formula & symmetry & functional & result & measured \\
\hline
AlSn2Ge2TaO12 & Cmm2, #35 & r2SCAN & density 6.85 g/cm^3; energy above the convex hull of competing phases 52 meV/atom; atomization energy per atom 5.58 eV/atom & - \\
Ag7CuI8 & F-43m, #216 & r2SCAN+rVV10 & density 5.69 g/cm^3; energy above the convex hull of competing phases 28 meV/atom; atomization energy per atom 2.60 eV/atom & - \\
mercury amide chloride (Hg(NH2)Cl) & Pmma, #51 & rev-vdW-DF2 & density 5.50 g/cm^3 & Hg(NH2)Cl (phase not stated): density 5.38 g/cm³ (298 K) \\
Tl2CdO2 & P-3m1 & r2SCAN+rVV10 & density 10.00 g/cm^3; energy above the convex hull of competing phases 6 meV/atom; atomization energy per atom 3.27 eV/atom & - \\
PbSc2Te3Se & R3m, #160 & r2SCAN & density 5.83 g/cm^3; atomization energy per atom 4.09 eV/atom & - \\
sodium trichlorostannate (NaSnCl3) & R3c, #161 & r2SCAN & density 2.73 g/cm^3; energy above the convex hull of competing phases 15 meV/atom; atomization energy per atom 3.17 eV/atom & - \\
Pt2Ga2O7 & P2/m, #10 & r2SCAN & density 8.77 g/cm^3; energy above the convex hull of competing phases 13 meV/atom; atomization energy per atom 4.63 eV/atom & - \\
Mn4Al3Si5 & P4mm, #99 & r2SCAN & density 5.16 g/cm^3; energy above the convex hull of competing phases 59 meV/atom; atomization energy per atom 4.16 eV/atom & - \\
TlInF6 & P1, #1 & r2SCAN & density 6.70 g/cm^3; atomization energy per atom 3.58 eV/atom & - \\
IrSbS & Pca21, #29 & r2SCAN+rVV10 & density 10.36 g/cm^3; atomization energy per atom 5.09 eV/atom & IrSbS (tolovkite, P213): density 10.5 g/cm³ (calculated from X-ray cell) \\
Cd8SbAsP2I4 & C2, #5 & r2SCAN+rVV10 & density 4.92 g/cm^3; energy above the convex hull of competing phases 47 meV/atom; atomization energy per atom 2.14 eV/atom & - \\
Cu5Zn4Al & P4/mmm, #123 & r2SCAN & density 8.04 g/cm^3; energy above the convex hull of competing phases 20 meV/atom; atomization energy per atom 3.03 eV/atom; electronic DOS g(E_F) 0.22 per eV per atom & - \\
Cu4ZnSn & F-43m, #216 & r2SCAN & density 8.82 g/cm^3; energy above the convex hull of competing phases 77 meV/atom; atomization energy per atom 3.36 eV/atom; electronic DOS g(E_F) 0.20 per eV per atom & - \\
NaPbBiSe3 & Imm2 & r2SCAN+rVV10 & density 6.89 g/cm^3; energy above the convex hull of competing phases 17 meV/atom; atomization energy per atom 3.26 eV/atom & - \\
As2SeS2 & C2/m, #12 & r2SCAN+rVV10 & density 4.26 g/cm^3; energy above the convex hull of competing phases 47 meV/atom; atomization energy per atom 3.12 eV/atom & - \\
NaMo2N3 & P63/mmc, #194 & r2SCAN+rVV10 & density 6.85 g/cm^3; atomization energy per atom 5.30 eV/atom; electronic DOS g(E_F) 0.218 per eV per atom & - \\
ZnBe3Te4 & P-43m & r2SCAN+rVV10 & density 5.26 g/cm^3; energy above the convex hull of competing phases 17 meV/atom; atomization energy per atom 3.38 eV/atom & - \\
RbNbO2 & Pma2 & r2SCAN+rVV10 & density 3.99 g/cm^3; energy above the convex hull of competing phases 48 meV/atom; atomization energy per atom 5.63 eV/atom; electronic DOS g(E_F) 0.21 per eV per atom & - \\
LiSiB6 & Cmce, #64 & r2SCAN+rVV10 & density 2.36 g/cm^3; energy above the convex hull of competing phases -67 meV/atom; atomization energy per atom 5.75 eV/atom & - \\
NaPb2Mn2V3O12 & C2/c, #15 & r2SCAN+U & density 5.44 g/cm^3; energy above the convex hull of competing phases 32 meV/atom & - \\
GdFeNi2 & R-3m, #166 & r2SCAN & density 9.16 g/cm^3; energy above the convex hull of competing phases 14 meV/atom; atomization energy per atom 4.74 eV/atom; electronic DOS g(E_F) 0.56 per eV per atom & - \\
In6TeO12 & R-3, #148 & r2SCAN & density 7.16 g/cm^3; energy above the convex hull of competing phases 4 meV/atom; atomization energy per atom 4.39 eV/atom & - \\
TlGeTaO5 & Pnma & r2SCAN & density 7.93 g/cm^3; energy above the convex hull of competing phases 80 meV/atom; atomization energy per atom 5.68 eV/atom & - \\
Cs2PbGe & I-42d & r2SCAN & density 5.16 g/cm^3; energy above the convex hull of competing phases 18 meV/atom; atomization energy per atom 2.36 eV/atom & - \\
KLi2Ba4Ru2H15 & P-3m1, #164 & r2SCAN & density 4.37 g/cm^3; atomization energy per atom 3.05 eV/atom & - \\
InSn3Sb & Cc & r2SCAN+rVV10 & density 5.60 g/cm^3; energy above the convex hull of competing phases 62 meV/atom; atomization energy per atom 3.15 eV/atom; electronic DOS g(E_F) 0.00 per eV per atom & - \\
Cs2Hg2ZnSnSb4 & P3m1, #156 & HSE06 & density 5.95 g/cm^3; energy above the convex hull of competing phases 73 meV/atom & - \\
MgZnTeSe & R3m & r2SCAN+rVV10 & density 4.51 g/cm^3; energy above the convex hull of competing phases 38 meV/atom; atomization energy per atom 3.14 eV/atom & - \\
Ca2IrO4 & P-62m, #189 & r2SCAN & density 6.65 g/cm^3; energy above the convex hull of competing phases 44 meV/atom; atomization energy per atom 5.48 eV/atom; electronic DOS g(E_F) 0.18 per eV per atom & - \\
Sb2O3F3 & R32 & r2SCAN+rVV10 & density 5.18 g/cm^3; energy above the convex hull of competing phases 155 meV/atom; atomization energy per atom 3.92 eV/atom; electronic DOS g(E_F) 0.13 per eV per atom & - \\
B2 CeAl & - & r2SCAN & density 5.42 g/cm^3; energy above the convex hull of competing phases 63 meV/atom; atomization energy per atom 4.13 eV/atom; electronic DOS g(E_F) 0.23 per eV per atom & CeAl (rhombic, Cmcm): density 5.411 g/cm³ (X-ray density) \\
NaSbSe2 & R-3m & r2SCAN & density 4.86 g/cm^3; energy above the convex hull of competing phases 33 meV/atom; atomization energy per atom 2.89 eV/atom & NaSbSe2 (β, NaCl type, high-temperature modification, Fm-3m): density 4.68 g/cm³ (directly measured, not X-ray density) \\